First-principles data

[ωB97X-D3(BJ)] gaseous IF2⁺, singlet, cation of: iodine difluoride: I–F interatomic distance (central atom to ligand) = 1.824 Å, fluorine–iodine–fluorine angle = 96 deg